Computed values

| Crystal | Space group | Case | Method | Remark | Result |
|---|---|---|---|---|---|
| LaTlSSe | No. 160 | - | revPBE | - | electron band mass 0.91 m_0 |
| SrCd | No. 166 | - | DFT (LDA) | - | average DOS within approximately ±0.2 eV of the Fermi level 0.777 states/eV per atom |
| Ru3Te5Se | No. 8 | - | DFT-PBE | - | avg. NN distance at the Ru site (6 neighbors) 2.641 Å |
| Mg2Cu | No. 180 | +2% uniaxial strain parallel to [1-100] | DFT-PBEsol | - | average DOS within approximately ±0.4 eV of the Fermi level 0.330 states/eV per atom; energy relative to the unstrained structure 1.345 meV/atom; uniaxial stress (+ tensile, − compressive) 1.407 GPa |
| BaAl2SnO6 | No. 123 | - | MACE-MPA-0 (machine-learned potential) | - | V/N 11 Å^3/atom |
| TlGaPAs | No. 25 | +1.5% (001) biaxial strain | DFT-PBEsol | - | lattice parameter a 4.142 Å; lattice parameter b 4.184 Å; c 5.792 Å; ρ 6.285 g/cm3; average nearest-neighbor distance 2.480 Å; min. Tl–1NN distance 2.597 Å |
| Sc2TaNbO8 | P2 | - | TPSS | doubtful: it includes the strain energy of another functional's geometry | formation energy from the elements -3.1 eV/atom |
| ZnWO4 | No. 13 | -1.5% uniaxial strain parallel to [100] | MACE-MPA-0 (machine-learned potential) | - | energy relative to the unstrained structure 1.149 meV/atom; uniaxial stress (+ tensile, − compressive) -2.117 GPa |